- baddeleyite-type HfO2, Sn_Hf–F_i pair: HSE06 (remark: Sn_Hf–F_i can rearrange into a lower defect; F_i can rearrange into a lower defect) binding energy for Fermi level in the middle of the gap (positive if bound) 0.06 eV, binding energy for Fermi level at the conduction band minimum (positive if bound) 0.12 eV